| Crystal | Symmetry | Case | Method | Remark | Result |
|---|---|---|---|---|---|
| TaHf$_2$S$_2$Se$_4$ | P3m1 | neutral Ta antisite on the Hf site (next to 3 S and 3 Se), 36-atom cell | vdW-DF3-opt2 | - | near-Fermi-level density of states (DOS, window half-width ≈ 0.4 eV) 0.359 states/eV per atom |
| Heusler GaMnCo$_2$ | Fm$\bar{3}$m | Ir replacing Ga, 1 in 8 | r²SCAN | - | near-Fermi-level density of states (DOS, window half-width ≈ 0.4 eV) 0.755 states/eV per atom; spin polarization P close to the Fermi level -0.58 %; total magnetic moment per cell 41.35 μB; maximum site-projected spin moment 3.156 μB |
| Sn$_9$La$_2$Mg | P4/mmm | neutral Sn vacancy (site 1 of 4), 24-atom cell | r²SCAN+SOC | doubtful | near-Fermi-level density of states (DOS, window half-width ≈ 0.4 eV) 0.529 states/eV per atom |
| In3GaP2Sb2 | R3m | Si substituting for Ga, 1 in 4 | HSE | - | near-Fermi-level density of states (DOS, window half-width ≈ 0.4 eV) 0.130 states/eV per atom |